r²SCAN gives PtCuAl (Fdd2) a CIELAB lightness L* of 78, an a* coordinate in CIELAB color space of 3, a colour coordinate b* of 4 and a C*$_{ab}$ of 5.

r²SCAN gives MgCuGa2 (R3m) a CIELAB lightness L* of 86, an a* coordinate in CIELAB color space of -1, a colour coordinate b* of 4 and a C*$_{ab}$ of 4.

r²SCAN gives Sc5Mg4Pt4 (I4/m) a CIELAB lightness L* of 78, an a* coordinate in CIELAB color space of -1, a colour coordinate b* of 7 and a C*$_{ab}$ of 7.

r²SCAN predicts that Mg$_{3}$Pd$_{7}$P$_{2}$ (Cmmm) has a CIELAB lightness L* of 83, an a* coordinate in CIELAB color space of 0.00, a colour coordinate b* of 5 and a C*$_{ab}$ of 5.

r²SCAN predicts that Y$_{3}$Pt$_{2}$ (P$\bar{3}$m1) has a CIELAB lightness L* of 75, an a* coordinate in CIELAB color space of -2, a colour coordinate b* of 19 and a C*$_{ab}$ of 19.

r²SCAN predicts that BaLa$_{5}$In$_{4}$ (P4/mmm) has a CIELAB lightness L* of 81, an a* coordinate in CIELAB color space of -3, a colour coordinate b* of 1 and a C*$_{ab}$ of 3.

r²SCAN predicts that Sc$_{2}$AgSn$_{4}$ (I4/mmm) has a CIELAB lightness L* of 83, an a* coordinate in CIELAB color space of -1, a colour coordinate b* of 3 and a C*$_{ab}$ of 3.

r²SCAN gives Mn$_{3}$NiRh$_{4}$ (Pmmm) a CIELAB lightness L* of 83, an a* coordinate in CIELAB color space of -1, a colour coordinate b* of -2 and a C*$_{ab}$ of 2.

r²SCAN predicts that Mg$_{3}$IrIn$_{3}$ (P6$_{3}$/mmc) has a CIELAB lightness L* of 84, an a* coordinate in CIELAB color space of 2, a colour coordinate b* of 0.00 and a C*$_{ab}$ of 2.

r²SCAN gives Mg$_{3}$Au$_{2}$Ga (Immm) a CIELAB lightness L* of 90, an a* coordinate in CIELAB color space of 0.00, a colour coordinate b* of 5 and a C*$_{ab}$ of 5.

r²SCAN+rVV10 predicts that Y$_{2}$Bi (I4/mmm) has a CIELAB lightness L* of 66, an a* coordinate in CIELAB color space of 1, a colour coordinate b* of -6 and a C*$_{ab}$ of 6.

r²SCAN predicts that Pt$_{2}$PdSi (Cmcm) has a CIELAB lightness L* of 78, an a* coordinate in CIELAB color space of 2, a colour coordinate b* of 3 and a C*$_{ab}$ of 4.

r²SCAN gives AgSnGe2Se4 (Fmm2) a CIELAB lightness L* of 76, an a* coordinate in CIELAB color space of 2, a colour coordinate b* of -4 and a C*$_{ab}$ of 4.

r²SCAN gives Pd$_{3}$B (P6$_{3}$22) a CIELAB lightness L* of 80, an a* coordinate in CIELAB color space of 0.00, a colour coordinate b* of 6 and a C*$_{ab}$ of 6.

r²SCAN gives Sr2Au2Zn (Immm) a CIELAB lightness L* of 85, an a* coordinate in CIELAB color space of 1, a colour coordinate b* of 9 and a C*$_{ab}$ of 10.

r²SCAN+rVV10 gives PtTe$_{2}$ (Pnma) a CIELAB lightness L* of 82, an a* coordinate in CIELAB color space of -1, a colour coordinate b* of 1 and a C*$_{ab}$ of 2.